Calculated properties

- Cu2O [No. 67], N-for-O substitution (NO), biaxial ε_∥ = +2.4% on (110), 12.5% N: GGA-PBE b 6.239 Å, length of lattice vector c 4.412 Å, average of the 4 shortest interatomic distances from the doping site 1.824 Å, ΔV_atom/V_atom -0.728 %